First-principles data

InGaSe2 (R3m)
functional: PBE+D3(BJ)
remark: without LO-TO splitting
top zone-centre optical mode: 263 1/cm

SnSiO₄ (Pc)
functional: DFT (PBEsol)
remark: without LO-TO splitting
top zone-centre optical mode: 1037 1/cm

ZrPI (P3m1)
functional: PET-OMat-S+D3(BJ) (machine-learned potential)
remark: without LO-TO splitting
top zone-centre optical mode: 299 1/cm

TiTa₂Si₆ (C222)
functional: PET-MAD-S 1.6 (machine-learned potential)
remark: without LO-TO splitting
top zone-centre optical mode: 386 1/cm

KScBr₄ (Cmmm)
functional: DFT (PBEsol)
remark: without LO-TO splitting
top zone-centre optical mode: 284 1/cm

GaAlNP (P3m1)
functional: PET-OMat-S+D3(BJ) (machine-learned potential)
remark: without LO-TO splitting
top zone-centre optical mode: 661 1/cm

PbSnSTe (R3m)
functional: SevenNet-l3i5 (machine-learned potential)
remark: without LO-TO splitting
top zone-centre optical mode: 163 1/cm

PdNiSi₂ (P2₁/m)
functional: DFT (PBEsol)
remark: without LO-TO splitting
top zone-centre optical mode: 395 1/cm

BaCd₂SbBi (P3m1)
functional: DFT (PBE)
remark: without LO-TO splitting
top zone-centre optical mode: 116 1/cm

Pb₃SSeTe (P3m1)
functional: PET-MAD-S 1.6 (machine-learned potential)
remark: without LO-TO splitting
top zone-centre optical mode: 184 1/cm

TiTa₂Nb₂N₅ (C2/m)
functional: MACE-MPA-0 (machine-learned potential)
remark: without LO-TO splitting
top zone-centre optical mode: 559 1/cm

LiAg₃Cl₄ (C2/m)
functional: DFT (PBE)
remark: without LO-TO splitting
top zone-centre optical mode: 205 1/cm

GdY₅ (Amm2)
functional: SevenNet-l3i5 (machine-learned potential)
remark: without LO-TO splitting
top zone-centre optical mode: 109 1/cm

CoCuGeSi (Pmc21)
functional: PET-OMat-S (machine-learned potential)
remark: without LO-TO splitting
top zone-centre optical mode: 375 1/cm

Sn₃SSe₅ (Cm)
functional: MACE-MPA-0+D3(BJ) (machine-learned potential)
remark: without LO-TO splitting
top zone-centre optical mode: 275 1/cm

PbSnSSe (R3m)
functional: PET-OMAD-S (machine-learned potential)
remark: without LO-TO splitting
top zone-centre optical mode: 183 1/cm

In₄GaSb₅ (Cm)
functional: PET-MAD-S 1.6 (machine-learned potential)
remark: without LO-TO splitting
top zone-centre optical mode: 199 1/cm

HfGeN2O (Cc)
functional: DFT (PBE)
remark: without LO-TO splitting
top zone-centre optical mode: 855 1/cm

CrMo3C2N2 (P-3m1)
functional: DFT (PBEsol)
remark: doubtful; without LO-TO splitting
top zone-centre optical mode: 719 1/cm

MnSiSb₂ (P3m1)
functional: MACE-MPA-0 (machine-learned potential)
remark: doubtful: it relaxed to a cell whose proportions differ from the given one's by over 8%; without LO-TO splitting
top zone-centre optical mode: 310 1/cm

TiTaRuCo (P4mm)
functional: PET-OMat-S (machine-learned potential)
remark: without LO-TO splitting
top zone-centre optical mode: 282 1/cm

Cd₂Hg₃ZnTe₆ (Cm)
functional: DFT (LDA)
remark: without LO-TO splitting
top zone-centre optical mode: 184 1/cm

CoNiGeSi (Pmc21)
functional: PET-OMat-S (machine-learned potential)
remark: without LO-TO splitting
top zone-centre optical mode: 384 1/cm

CaGeSi (R3m)
functional: DFT (PBE)
remark: without LO-TO splitting
top zone-centre optical mode: 318 1/cm

YSc4N5 (I4/m)
functional: DFT (PBEsol)
remark: without LO-TO splitting
top zone-centre optical mode: 568 1/cm

Ga₂TeSe (R-3m)
functional: PET-OMat-S (machine-learned potential)
remark: without LO-TO splitting
top zone-centre optical mode: 149 1/cm

HfTiN₂ (Pmmn)
functional: PET-OMAD-S (machine-learned potential)
remark: without LO-TO splitting
top zone-centre optical mode: 580 1/cm

PbCdTe₂ (R-3m)
functional: r2SCAN+rVV10
remark: without LO-TO splitting
top zone-centre optical mode: 117 1/cm

YNbO₄ (P2₁)
functional: SevenNet-l3i5 (machine-learned potential)
remark: without LO-TO splitting
top zone-centre optical mode: 726 1/cm
experiment: YNbO4 (M fergusonite (monoclinic), C2/c): highest zone-centre phonon 832 cm⁻¹ (Raman-active modes only, Raman spectroscopy)

PtNi₆ (C2/m)
functional: MEAM (force field)
remark: without LO-TO splitting
top zone-centre optical mode: 270 1/cm

PtNiGeSi (P4mm)
functional: PET-OMat-S (machine-learned potential)
remark: without LO-TO splitting
top zone-centre optical mode: 373 1/cm

FeNi₂ (P2/m)
functional: PET-OMat-S (machine-learned potential)
remark: without LO-TO splitting
top zone-centre optical mode: 283 1/cm